First-principles data

YAgOS (space group No. 166) was studied in DFT (LDA) (remark: without LO-TO splitting), where its highest-frequency Γ mode without LO–TO splitting equals 489 cm⁻¹.
Within hybrid DFT (HSE06), HfFe5 (space group No. 216) (remark: without LO-TO splitting) is found to have a highest-frequency Γ mode without LO–TO splitting of 386 cm⁻¹.